Crystal, Symmetry, Case, measured, Functional, Remark, Result
rutile titanium dioxide, P4_2/mnm, "Tc substitutional on Ti (Tc(Ti)), spin magnetic moments of 1 and 2 μB in charge states +2 and +1, respectively", -, DFT (r2SCAN), depends on the cell's size; this method missed its lab check, transition level ε(+1/+2) measured from the VBM 0.92 eV; transition level ε(+1/+2) measured down from the CBM 1.29 eV
an extra Rh atom in amorphous Zn2SiO4, -, mean over cells' lowest sites, -, HSE06 on r²SCAN geometries, not checked against measurements; a learned potential made the glass, transition level ε(+1/+3) measured from the VBM 1.99 eV; transition level ε(0/+1) measured from the VBM 3.37 eV; transition level ε(-1/0) measured from the VBM 3.54 eV
sphalerite-type cadmium telluride, -, Br substitutional on Te (Br(Te)), "CdTe (F-43m): defect level below the conduction band = 26 meV (for Br, donor, Br on Te site, halogen-compensated semi-insulating, transient EBC drift mobility), defect level below the conduction band = 0.025 eV (for Br, donor, halogen on Te site, electron trap depth, transient EBC)", r²SCAN+rVV10 with HSE06 band edges + a hydrogenic model with r²SCAN's band mass, "spin-orbit coupling matters here, and is left out; this method missed its lab check", transition level ε(0/+1) measured from the VBM 1.56 eV; transition level ε(0/+1) measured down from the CBM 0.01 eV
ordered Hf0.5Zr0.5O2, Pc, "La substitutional on Zr (La(Zr)), spin magnetic moments of 3 and 2 μB in charge states +2 and +1, respectively", -, DD-r²SCAN, the same atoms are lower as another defect; the spin is unsure; the host itself traps this carrier about as well, transition level ε(+1/+2) measured from the VBM 0.86 eV; transition level ε(+1/+2) measured down from the CBM 5.47 eV
corundum (alumina), -, "Zr-Zr pair (Zr(Al)–Zr(Al)), most stable configuration of each charge state", -, DFT (r2SCAN), the spin is unsure; its two charges lie on unlike sites or axes; not checked against measurements, transition level ε(-1/0) measured from the VBM 5.78 eV; pressure coefficient of the energy separation from the VBM up to the (0/-1) level 21 meV/GPa; pressure derivative of the (0/-1) level depth below the conduction-band minimum 28 meV/GPa
wurtzite aluminum nitride, P6_3mc, "Os substitutional on Al (Os(Al)), spin magnetic moments of 0 and 1 μB in charge states +1 and 0, respectively", -, hybrid DFT (HSE06), -, transition level ε(0/+1) measured from the VBM 3.19 eV; transition level ε(0/+1) measured down from the CBM 2.40 eV
ceria (CeO2), -, Co at an interstitial site (Co(i)), -, r²SCAN with HSE06 band edges, a lower state may be missing; less sure for a partly filled d or f shell; r2SCAN misplaces the host's 4f levels; the host's gap may be too narrow, transition level ε(+2/+4) measured from the VBM 0.79 eV; transition level ε(+2/+4) measured down from the CBM 2.84 eV; transition level ε(+1/+2) measured from the VBM 2.68 eV; transition level ε(+1/+2) measured down from the CBM 0.95 eV
bixbyite indium oxide, Ia-3, "N substitutional on O (N(O)), spin magnetic moments of 0 and 1 μB in charge states +1 and 0, respectively", -, HISS, one charge is never the lowest (negative U); this method missed its lab check, transition level ε(0/+1) measured from the VBM 1.83 eV; transition level ε(0/+1) measured down from the CBM 1.72 eV
a-InGaZnO (In:Ga:Zn = 2:2:1) with one O atom replaced by N, -, at an O position whose bonds measured 1.86 and 1.92 Å to Ga and 2.17 Å to In before the defect was introduced, -, hybrid DFT (HSE06), "a learned potential made the glass; not checked against measurements, and a related check on crystals missed; one site in one model", transition level ε(-1/+1) measured from the VBM 1.55 eV
Mg interstitial in a-Zn2SiO4, -, averaged over the lowest-energy site in each cell, -, HSE06 on r²SCAN geometries, "not checked against measurements; a learned potential made the glass; charge or spin leaves the guest in some cells; a charge between them is left out, as it didn't stay on the guest", transition level ε(0/+2) measured from the VBM 3.36 eV
cubic ordered Mg0.75Cd0.25Te, P-43m, "W substitutional on Cd (W(Cd)), ordered alloy", -, DD-RSH-CAM, "spin-orbit coupling matters here, and is left out; less sure for a partly filled d or f shell", transition level ε(+1/+2) measured from the VBM 0.96 eV; transition level ε(+1/+2) measured down from the CBM 2.39 eV; transition level ε(0/+1) measured from the VBM 1.60 eV; transition level ε(0/+1) measured down from the CBM 1.76 eV; transition level ε(-1/0) measured from the VBM 2.84 eV; transition level ε(-1/0) measured down from the CBM 0.52 eV
tetragonal germanium dioxide, -, "Cr substitutional on Ge (Cr(Ge)), spin magnetic moments of 1 and 2 μB in charge states +1 and 0, respectively", -, DFT (r2SCAN), one charge would lose its carrier to a band; this method missed its lab check, transition level ε(0/+1) measured from the VBM -0.01 eV; transition level ε(0/+1) measured down from the CBM 2.51 eV
hexagonal cadmium selenide, -, K substitutional on Cd (K(Cd)), -, DD-RSH-CAM, "spin-orbit coupling matters here, and is left out; a lower state may be missing; this method missed its lab check", transition level ε(-1/+1) measured from the VBM 0.56 eV; transition level ε(-1/+1) measured down from the CBM 1.54 eV
silicon-I, -, "Bi-Se pair (Bi(Si)–Se(Si)), spin magnetic moments of 0 and 1 μB in charge states +1 and 0, respectively", -, HISS, it has rearranged away from the named sites; this method missed its lab check, transition level ε(0/+1) measured from the VBM 1.29 eV; transition level ε(0/+1) measured down from the CBM 0.13 eV
bromellite (beryllium oxide), -, Sr substitutional on Be (Sr(Be)), -, hybrid DFT (HSE06), the carriers may be the host's own; the host's gap may be too narrow, transition level ε(0/+1) measured from the VBM 0.57 eV; transition level ε(0/+1) measured down from the CBM 8.99 eV; transition level ε(-2/0) measured from the VBM 8.88 eV; transition level ε(-2/0) measured down from the CBM 0.68 eV
cubic carbon, Fd-3m, "Mg-vacancy complex (Mg(C)–V(C)), spin magnetic moments of 1 and 0 μB in charge states +1 and 0, respectively", -, DD-r²SCAN, the spin is unsure; may be a broken-symmetry spin state, transition level ε(0/+1) measured from the VBM 0.45 eV; transition level ε(0/+1) measured down from the CBM 5.13 eV
2H-MoSe2, P63/mmc, Ag on Mo's site, -, DD-RSH-CAM, less sure for a partly filled d or f shell; a charge may not be stable, transition level ε(-2/-1) measured from the VBM 1.10 eV; transition level ε(-2/-1) measured down from the CBM 0.28 eV
ferroelectric LiTaO3, R3c, Gd on Ta's site, -, r²SCAN with HSE06 band edges + a polaron self-interaction correction, the host's gap is unsure; the carriers probably lie mostly on the host's atoms; 4f levels left out, transition level ε(-1/+2) measured from the VBM 1.18 eV; transition level ε(-1/+2) measured down from the CBM 4.25 eV; transition level ε(-2/-1) measured from the VBM 1.35 eV; transition level ε(-2/-1) measured down from the CBM 4.09 eV
hafnon (hafnium silicate), -, "Si on the Hf site (Si(Hf)), spin magnetic moments of 0 and 1 μB in charge states 0 and -1, respectively", -, hybrid DFT (HSE06), -, transition level ε(-1/0) measured from the VBM 5.20 eV; transition level ε(-1/0) measured down from the CBM 2.04 eV
ZrSiO4, I41/amd, interstitial N, -, DD-RSH-CAM, a lower state may be missing; this method missed its lab check, transition level ε(-1/0) measured from the VBM 4.13 eV; transition level ε(-1/0) measured down from the CBM 3.87 eV
monoclinic IGZO, P2/m, "Hf-vacancy pair (Hf(In)–V(Ga)), ordered-cation cell, In site, coordination number 6 (O), d_avg = 2.19 Å, M = 2 μB (q = 0), M = 1 μB (q = -1)", -, DD-r²SCAN, one charge is never the lowest (negative U), transition level ε(-1/0) measured from the VBM 1.76 eV; transition level ε(-1/0) measured down from the CBM 2.32 eV
C-type scandium oxide, -, "Mg-N pair (Mg(Sc)–N(O)), most stable configuration of each charge state", -, DD-r²SCAN, not checked against measurements, transition level ε(+1/+2) measured from the VBM 2.67 eV; pressure coefficient of the energy separation from the VBM up to the (+2/+1) level -24 meV/GPa; pressure derivative of the (+2/+1) level depth below the conduction-band minimum 32 meV/GPa
zincblende gallium arsenide, F-43m, "Mg-H pair (Mg(Ga)–H(i)), total spin moment of 1 μB in the -1 charge state and 0 μB in the -2 charge state, with a metastable structure in the -1 charge state", -, hybrid DFT (HSE06), one charge is never the lowest (negative U); the pair isn't bound at some charges; depends on the cell's size, transition level ε(-2/-1) measured from the VBM 0.31 eV; transition level ε(-2/-1) measured down from the CBM 1.04 eV
monoclinic gallium oxide, -, "N-vacancy pair (N(O)–V(Ga)), 4 O around the Ga site (mean 1.84 Å) and 3 Ga around the O site (mean 1.87 Å), M = 1 μ_B for charge +1, 2 μ_B for charge 0, charge +1 in its metastable form", -, HISS, it has rearranged away from the named sites; the same atoms are lower as another defect; one charge is never the lowest (negative U); this method missed its lab check, transition level ε(0/+1) measured from the VBM 3.35 eV; transition level ε(0/+1) measured down from the CBM 2.04 eV